Calculated properties

| compound | symmetry | method | remark | formation energy [eV/atom] |
|---|---|---|---|---|
| Ag2 Au2 La1 | No. 71 | r2SCAN | - | -0.5 |
| Au1 La1 Sn1 Zn2 | No. 44 | HSE06 | doubtful: it includes the strain energy of another functional's geometry | -0.6 |
| ZnAl2GeN4 | Pm | PBEsol | - | -0.8 |
| S3 Se1 Te2 Zn6 | No. 156 | HSE06 | - | -0.8 |
| PtGeSe | Pca21 | PET-MAD-S 1.6 (machine-learned potential) | - | -0.6 |
| CaMgLaGa | F-43m | PET-OMat-S (machine-learned potential) | - | -0.3 |
| Ir1 Rh3 Sn2 Ti2 | No. 21 | HSE06 | - | -0.9 |
| FeRuRh10 | C2/m | PET-OMat-S (machine-learned potential) | not the ground state | 0.0 |